Simulation summary

At the r2SCAN level, orthorhombic RhPt3Ge2 (space group Pmc2_1, no. 26) shows an electrons per atom (filled shells, Rh 4d) of 8.5, a band centre from the Fermi level (filled shells, Rh 4d) of -2.29 eV, an electrons per atom (filled shells, Pt 5d) of 9.0, a band centre from the Fermi level (filled shells, Pt 5d) of -3.82 eV, an electrons per atom (filled shells, Ge 4s) of 1.4 and a band centre from the Fermi level (filled shells, Ge 4s) of -10.19 eV.

At the r2SCAN level, trigonal HfZr3Sb4 (space group P3m1, no. 156) shows an electrons per atom (filled shells, Hf 5d) of 3.1, a band centre from the Fermi level (filled shells, Hf 5d) of -2.88 eV, an electrons per atom (filled shells, Zr 4d) of 3.2, a band centre from the Fermi level (filled shells, Zr 4d) of -2.60 eV, an electrons per atom (filled shells, Sb 5s) of 1.5 and a band centre from the Fermi level (filled shells, Sb 5s) of -10.20 eV.

At the r2SCAN level, Cu2ZnSnSe3S (space group P1) shows an electrons per atom (filled shells, Cu 3d) of 9.8, a band centre from the valence band top (filled shells, Cu 3d) of -1.91 eV, an electrons per atom (filled shells, Zn 3d) of 10, a band centre from the valence band top (filled shells, Zn 3d) of -7.39 eV, an electrons per atom (filled shells, Sn 5s) of 1.3 and a band centre from the valence band top (filled shells, Sn 5s) of -8.70 eV.

According to r2SCAN+rVV10, BiSiSe3 (space group R-3) has an electrons per atom (filled shells, Bi 6s) of 2.0, a band centre from the valence band top (filled shells, Bi 6s) of -10.72 eV, an electrons per atom (filled shells, Bi 6p) of 2.3, an electrons per atom (filled shells, Si 3p) of 2.4, an electrons per atom (filled shells, Se 4p) of 4.5 and a band centre from the valence band top (filled shells, Se 4p) of -2.92 eV.